First-principles data

According to r2SCAN shifted to the HSE06 gap, LiLa5Si4ON10 (P1) has a photon energy at which the direct absorption coefficient reaches 1 μm⁻¹ of 3.58 eV, a theoretical absorption edge offset above Eg of 0.17 eV, a photon energy at which the direct absorption coefficient reaches 10 μm⁻¹ of 4.03 eV, a direct absorption coefficient at 589 nm of 0.00 per μm and a maximum theoretical PV efficiency for a 0.5-micrometer-thick absorber (direct absorption only) of 1.0 %.